First-principles data

r²SCAN ΔSCF on r²SCAN+rVV10 geometries predicts that an O atom (in CH2O2; bonded to H and C) of reacted HCOOH (inserted into a surface Si-Si bond) on F-covered Si(100)-p(2×1) with all dimers doubly occupied (one F per dimer Si) (adsorbed at an areal density of 0.85/nm²) (remark: other products may be lower) has a core-level O 1s binding energy (from the vacuum level of the adsorbate-free surface, calibrated to one measured line) of 539.33 eV.
HSE06 ΔSCF on r²SCAN+rVV10 geometries predicts that a surface O atom (bonded to Zr, and to Si of the adsorbate; accepting an H bond from O; 0.3 Å below the adsorbate-free surface's top heavy atom) beside the adsorbed product of the step O-H* + SiH3(NiPr2) → O-SiH3* + HNiPr2 on hydroxylated m-ZrO2(-111) with 2.3 terminal OH, 2.3 bridging OH and 2.3 H2O per nm² (adsorbed at an areal density of 0.75/nm²) (remark: its lab check passed, but had no case like this; the product may have lower forms) has a core-level O 1s binding energy (from the vacuum level of the adsorbate-free surface, calibrated to one measured line) of 535.49 eV and a core-level O 1s binding-energy shift (relative to the substrate's own line) of 0.99 eV.
HSE06 ΔSCF on r²SCAN+rVV10 geometries predicts that an O atom (bonded to C, and to Al of the surface) of intact adsorbed acetic acid on clean α-Al2O3(1-102) slab (adsorbed at an areal density of 0.82/nm²) (remark: at best metastable, as a reacted form is lower) has a core-level O 1s binding energy (from the vacuum level of the adsorbate-free surface, calibrated to one measured line) of 536.98 eV and a core-level O 1s binding-energy shift (relative to the substrate's own line) of 1.07 eV.
PBEsol ΔSCF on r²SCAN+rVV10 geometries gives a surface O atom (bonded to Si, and to Nb of the adsorbate; level with the adsorbate-free surface's top heavy atom; one of 2 alike) beside the adsorbed product of the step O-H* + O-NbCl4* → (O)2NbCl3* + HCl (earlier: NbCl5 binds at O-H and loses Cl as HCl) on a-SiO2 (4.1 OH/nm²) (adsorbed at an areal density of 0.69/nm²) (remark: its lab check passed, but had no case like this; one small patch, and a learned potential made the glass; the surface is metastable, as it has a lower form; the product may have lower forms) a core-level O 1s binding energy (from the vacuum level of the adsorbate-free surface, calibrated to one measured line) of 537.55 eV and a core-level O 1s binding-energy shift (relative to the substrate's own line) of -0.61 eV.